Simulation summary

Crystal, System, Functional, Remark, "E_seg at the most stable site (reference: most stable site in bulk Cu, negative = bound) [eV]"
O at the Σ9 (111)/(-1-15)[1-10] asymmetric tilt grain boundary in fcc Cu, segregant areal density 1.0 nm^-2, RPBE, the same calculation in r2SCAN missed its lab check; a lower structure may exist, -0.72